At the r2SCAN+rVV10 level, Ni2SbSe3 in R-3m shows a NN Ni–Se separation of 2.36 Å and a NN Ni–Sb separation of 2.60 Å.
At the r2SCAN+rVV10 level, C13H15N3S in Cc shows a NN C–H separation of 1.07 Å, a N–N nearest-neighbor distance of 1.29 Å, a C–C nearest-neighbor distance of 1.35 Å, a NN C–N separation of 1.36 Å and a NN C–S separation of 1.75 Å.
According to r²SCAN, TmMgGa in P-62m has a NN Mg–Ga separation of 2.76 Å and a NN Tm–Ga separation of 3.05 Å.
According to r2SCAN+rVV10, C11H8BrHgI2N3O in C2/m has a NN N–H separation of 1.02 Å, a NN C–H separation of 1.08 Å, a NN C–O separation of 1.22 Å, a NN C–N separation of 1.32 Å, a C–C nearest-neighbor distance of 1.38 Å and a NN C–Br separation of 1.90 Å.